Calculated properties

Crystal & System & Theory & Remark & Lower bound of log10 of the TiC(100)-to-SiO$_{2}$ uptake-rate ratio at 250 °C & Lower bound of log10 of the TiC(100)-to-SiO$_{2}$ uptake-rate ratio at 350 °C & Upper bound on log10(r_TiC(100)/r_SiO$_{2}$) at 250 °C & Upper bound on log10(r_TiC(100)/r_SiO$_{2}$) at 350 °C \\
\hline
adsorbate-free TiC(100) paired with non-crystalline SiO$_{2}$ bearing 4.1 OH per square nanometre & initial uptake of tricarbonyl(trimethylenemethane)ruthenium with no inhibitor, p$_{precursor}$ = 10 Pa & transition-state theory on r2SCAN+rVV10 (no better than guessing on published processes) & this method missed its lab check on sticking probabilities; first steps on ideal surfaces, not a film's selectivity; one patch of a glass that a learned potential made; the limits are for a further step that takes 1 s or no time; the reference surface relaxed to a lower form; the slab has a lower form; this approach missed its lab check on selectivity; uptake on TiC(100) may be too low & 6.0 & 4.0 & 8.8 & 9.9 \\